Computed values

| Formula | Space group | Functional | E_f [eV/atom] |
|---|---|---|---|
| Cs₂HgTiF₆ | Fm3̄m | r2SCAN+U | -3.09 |
| Na₂PdH₄ | I4/mmm | PBE | -0.26 |
| Sr₃TeO₆ | R3̄ | PBE | -2.30 |
| Li2FeAlO4 | I-42m | r2SCAN | -2.38 |
| FeIF | P42/mmc | r2SCAN+U | -1.45 |
| PdSi₂Se₅ | Pm | optB86b-vdW | -0.32 |
| Sm₃Y₂CuBi₃ | P6₃/mcm | r2SCAN | -0.79 |
| KBS₂ | C2/c | r2SCAN | -0.96 |
| TlTe₂ | Immm | r2SCAN+rVV10 | -0.15 |
| Cs₂Rb₅K₂Br₉ | Amm2 | r2SCAN+rVV10 | -1.92 |
| Co₃Ti₂O₈ | Imm2 | r2SCAN+rVV10 | -2.18 |
| NiCrSbO₆ | C2/m | r2SCAN | -1.59 |